compound, symmetry, theory, Sommerfeld coefficient [mJ/(mol K²)]
tetragonal H2Zr, -, PBEsol with the coupling to phonons, 1.47
orthorhombic Cu2PSiTi2, "Pmc2_1, orthorhombic", PBEsol with the coupling to phonons, 8.78
monoclinic Ba2In3Ga intermetallic, "Cm, monoclinic", PBEsol with the coupling to phonons, 3.63
orthorhombic lithium palladium hydride (Li2PdH3), "Immm, orthorhombic", PBEsol with the coupling to phonons, 3.00
orthorhombic RaAg2Tl intermetallic, "Pmma, orthorhombic", PBEsol with the coupling to phonons, 7.48
trigonal copper scandium sulfide (Cu2ScS4), "P-3m1, trigonal", PBEsol with the coupling to phonons, 5.06
rhombohedral thorium lead antimonide (Th2PbSb), "R-3m, rhombohedral", PBEsol with the coupling to phonons, 7.29
LiTi2TcIn2, P4/mmm, PBEsol with the coupling to phonons, 12.89